Simulation summary

1. copper aluminum telluride CuAlTe₂ (No. 122), (102) slab: r2SCAN+rVV10 E_surf 0.6 J/m2
2. (100)-oriented ordered Mg₀.₅Zn₀.₅Te surface (No. 115): r2SCAN+rVV10 E_surf 0.4 J/m2
3. copper oxide CuO (No. 131), (201) slab: DFT (r2SCAN) (remark: may be polar) E_surf 1.1 J/m2
4. Sc2AsTe (R-3m), (10-17) surface: r2SCAN+rVV10 E_surf 0.9 J/m2
5. thallium copper sulfide TlCu₄S₃ (No. 123), (102) slab: DFT (r2SCAN) E_surf 0.3 J/m2
6. potassium titanium oxide K₂TiO₃ (No. 63), (110) slab: DFT (r2SCAN) E_surf 0.5 J/m2
7. Hf4BN3 (Pm-3m), (100) surface: r2SCAN+rVV10 E_surf 2.0 J/m2
8. ScAl26P27 (F-43m), (110) surface: DFT (r2SCAN) E_surf 1.0 J/m2
9. platinum copper antimonide Pt₄Cu₃Sb (No. 139), (114) slab: DFT (r2SCAN) E_surf 1.3 J/m2
10. Sc2PdGa8 (P4/mmm), (101) surface: DFT (r2SCAN) E_surf 1.0 J/m2
11. (112)-oriented Ga₂MgSiN₄ surface (No. 121): DFT (r2SCAN) (remark: may be polar) E_surf 2.8 J/m2
12. Zr-Nb-Ga compound Zr₄NbGa₃ (No. 140), (211) slab: DFT (r2SCAN) E_surf 1.9 J/m2
13. molybdenum nitride Mo₄N₃ (No. 44), (100) slab: DFT (r2SCAN) E_surf 0.9 J/m2
14. copper zinc sulfide CuZnS₂ (No. 122), (102) slab: DFT (r2SCAN) E_surf 0.5 J/m2
15. Pd-Cu compound Pd₃Cu₁₃ (No. 38), (100) slab: DFT (r2SCAN) E_surf 1.7 J/m2
16. (221)-oriented L21 AlZrCu₂ surface: DFT (r2SCAN) E_surf 1.9 J/m2
17. (111)-oriented Na₂SbBr₅ surface (No. 5): r2SCAN+rVV10 E_surf 0.2 J/m2
18. LiMg2IO6 (R3), (10-14) surface: DFT (r2SCAN) (remark: may be polar) E_surf 1.3 J/m2
19. (011̄1)-oriented La₂SbH₃ surface (No. 164): DFT (r2SCAN) (remark: may be polar) E_surf 0.7 J/m2
20. ScHf3Zr2 (P-62m), (21-30) surface: DFT (r2SCAN) E_surf 1.9 J/m2
21. mercury cadmium telluride Hg₂CdTe₃ (No. 9), (331̄) slab: r2SCAN+rVV10 E_surf 0.3 J/m2
22. lithium dysprosium selenide LiDySe₂ (No. 166), (101̄7) slab: r2SCAN+rVV10 E_surf 0.6 J/m2
23. Lu-Pt compound Lu₃Pt₅ (No. 189), (101̄0) slab: DFT (r2SCAN) E_surf 1.7 J/m2
24. (121)-oriented ordered Mg₀.₈Cd₀.₂Te surface (No. 82): DFT (r2SCAN) E_surf 0.5 J/m2
25. calcium gallium oxide Ca₃Ga₂O₆ (No. 14), (100) slab: DFT (r2SCAN) E_surf 0.6 J/m2
26. (111)-oriented β-TaON surface (No. 14): DFT (r2SCAN) E_surf 1.6 J/m2
27. Sr10O(PO4)6 (P-6), (10-12) surface: DFT (r2SCAN) (remark: may be polar) E_surf 0.8 J/m2
28. Gd2B4O9 (P-1), (010) surface: DFT (r2SCAN) E_surf 0.9 J/m2
29. manganese iron tin nitride Mn₆FeSnN₂ (No. 225), (111) slab: DFT (r2SCAN) E_surf 1.5 J/m2
30. barium tantalum nitride Ba₂TaN₃ (No. 15), (010) slab: r2SCAN+rVV10 E_surf 0.7 J/m2
31. (112̄0)-oriented CaZrMoP₃O₁₂ surface (No. 161): r2SCAN+U (remark: perhaps lowered by a distortion) E_surf 1.3 J/m2
32. Pb-Bi compound Pb₅Bi₃ (No. 140), (100) slab: r2SCAN+rVV10 E_surf 0.5 J/m2